Simulation summary

| formula | case | functional | remark | result |
|---|---|---|---|---|
| 3C-silicon carbide | cobalt at the silicon position, lowest-energy configuration for each charge state | DFT-r2SCAN | the spin is unsure; not checked against measurements | relaxation volume for q = -1, EF at the VBM 3.4 Å^3; trace of the relaxation volume tensor for q = -1, EF at the CBM 3.8 Å^3; min. slope of formation energy vs. (001) biaxial tensile strain across orientational variants of the defect, q = -1, EF = VBM -77 meV/%; max. slope of formation energy vs. (001) biaxial tensile strain across orientational variants of the defect, q = -1, EF = VBM -40 meV/%; minimum ∂E_form/∂ε over orientations, uniaxial tension along [110] with lateral relaxation, charge state -1, Fermi level at Ev -41 meV/%; maximum strain derivative of the defect formation energy over orientations, uniaxial tension along [110], charge state -1, Fermi level at the VBM -21 meV/% |
| hydrolysis of the Si–O bond in the SiO2 cluster model Si(OSiH3)2(OH)-OSiH3 by H2O in aqueous solution | 3 additional explicit water molecules, pure water, associative mechanism | ωB97M-V/SMD//B3LYP-D4 | this method missed its lab check | electronic energy change from the isolated reactants to intermediate 3 (adduct) 6.1 kJ/mol; ΔEel(separated reactants → TS4, Si–O scission) 16.4 kJ/mol; product complex (PC) electronic energy relative to infinitely separated reactants -31.0 kJ/mol |
| Al self-diffusion along the Σ3 (112)[1-10] symmetric tilt grain boundary in fcc Al | - | DFT-r2SCAN | this method missed its lab check | activation enthalpy of diffusion in the [1-10] direction, including any defect formation enthalpy 0.98 eV; activation enthalpy of diffusion in the [11-1] direction, including any defect formation enthalpy 1.07 eV; activation energy difference relative to bulk diffusion, along the easiest direction -0.53 eV |
| reaction CH3C(CH)CH2* + O* → CH3C(CH)CH* + OH* on the Mo(321) surface | - | harmonic transition-state theory on optB88-vdW//rev-vdW-DF2 | the same calculation in rev-vdW-DF2 missed its lab check on barriers | log10(kf/s⁻¹) at 200 °C, per site at unit coverages 2.5; log10(kf/s⁻¹) at 300 °C, per site at unit coverages 4.3; log10(kf/s⁻¹) at 400 °C, per site at unit coverages 5.6; log10 of the backward rate constant in site⁻¹ s⁻¹ at 300 °C and unit coverages 5.0 |